(110) cubic AlNaCs$_2$F$_6$ surface, 12.1 Å film by HSE06 -> computed band gap 7.06 eV
ZnMgSSe in No. 160 by vdW-DF-cx -> computed band gap 2.13 eV
(100) IrNb$_8$ surface in No. 139, 19.4 Å film by r2SCAN+SOC -> computed band gap 0.00 eV
(010) AlAu$_4$Pd surface in No. 38, 8.0 Å film by HISS+SOC -> computed band gap 0.00 eV
(100) tetragonal double perovskite AuAgCs$_2$Cl$_6$ surface, 7.2 Å film by HISS+SOC -> computed band gap 2.97 eV
Ag4CuAl3 in P2/m, (110) surface, 12.3 Å film by HSEsol -> computed band gap 0.00 eV
(10$\bar{1}$0) Au$_2$Pd$_2$Mo surface in No. 164, 7.2 Å film by HSE06 -> computed band gap 0.00 eV
TiSiSb, (100)-oriented film, about 9 Å thick (on the ordered crystal's own axes) by HSE06 -> computed band gap 0.00 eV
(100) VUC$_2$ surface in No. 62, 13.8 Å film by PBEsol -> computed band gap 0.00 eV
Mg$_6$Hg$_4$S$_2$TeSe$_7$ in No. 6 by r2SCANh -> computed band gap 0.63 eV
RuLiO$_3$ in No. 11 by mBEEF -> computed band gap 0.00 eV
(101) Zn$_5$Pd$_4$Rh surface in No. 123, 5.9 Å film by HSE06 -> computed band gap 0.00 eV